With DD-RSH-CAM, we obtain for the Ta interstitial in ZnSe a minimum Ta–Se interatomic distance in charge state +3 of 2.68 Å, a minimum Ta–Zn interatomic distance in charge state +2 of 2.74 Å and a minimum Ta–Zn interatomic distance in charge state +1 of 2.54 Å.
Calculations on the Ta interstitial in gamma-InSe with HSE yield a minimum Ta–Se interatomic distance in charge state +3 of 2.67 Å, a minimum Ta–Se interatomic distance in charge state +2 of 2.69 Å and a minimum Ta–Se interatomic distance in charge state -1 of 2.54 Å.
With DD-RSH-CAM, we obtain for Ta on As's site in monoclinic As2Se3 (P21/c) (on the 4e site with 3 Se neighbours at a mean 2.42 Å) (remark: this charge state isn't settled) a minimum Ta–Se interatomic distance in charge state -1 of 2.38 Å, a Ta off-site displacement, q = -1 of 0.99 Å, a minimum Ta–Se interatomic distance in charge state -2 of 2.50 Å and a Ta off-site displacement, q = -2 of 0.89 Å.
With r2SCAN+rVV10, we obtain for a Ta-on-Ge substitution in α-GeSe a minimum Ta–Se interatomic distance in charge state +3 of 2.38 Å, a Ta off-site displacement, q = +3 of 2.18 Å, a minimum Ta–Se interatomic distance in charge state +1 of 2.58 Å, a Ta off-site displacement, q = +1 of 0.60 Å, a minimum Ta–Se interatomic distance in charge state 0 of 2.60 Å and a Ta off-site displacement, q = 0 of 0.86 Å.